Calculated properties

r2SCAN on HSE06 geometries run on Si, Sn_Si-Zn_Si associate, charge -1, spin 1/2, about C3v symmetry, nucleus: Si with 4 Si at 2.35 to 2.36 Å, 7.67 Å from the atom with the most spin, mean of 3 alike (remark: the isotropic part lacks core polarization) finished: ²⁹Si Fermi contact term = -10.6 MHz, b(²⁹Si) (A∥ = a + 2b) = -1.83 MHz